First-principles data

We ran PBE0-D3(BJ)/SMD//B3LYP-D4 on Ge-H bond cleavage in GeH<sub>2</sub>(SiH<sub>3</sub>)-H, a SiGe cluster model, by aqueous acid hydrolysis with H<sub>3</sub>O⁺ (1 M etchant, +3 explicit H2O, direct reaction, no adduct formed) (remark: this method missed its lab check; the change with temperature is unreliable; ωB97M-V's barriers for Ge and SiGe are far above those from measured etch rates) and found that its lg(k/s⁻¹) per bond from Eyring theory at 80 °C and c(etchant) = 1 mol/L is -9.7 and its lg(k/s⁻¹) per bond from Eyring theory at 160 °C and c(etchant) = 1 mol/L is -7.1. We ran ωB97M-V/C-PCM//B3LYP-D4 on aqueous Si–O scission in a SiF<sub>3</sub>-OSiH<sub>3</sub> cluster used to model SiO<sub>2</sub> (H2O as the attacking species, H<sub>2</sub>PO<sub>4</sub>⁻ as the assisting anion) (associative attack at 1 molar etchant, with 3 more water molecules included explicitly) (remark: this method missed its lab check; the change with temperature is unreliable; another of the molecules may react from a side branch more easily) and found that its lg(k/s⁻¹) per bond from Eyring theory at 80 °C and c(etchant) = 1 mol/L is 5.7.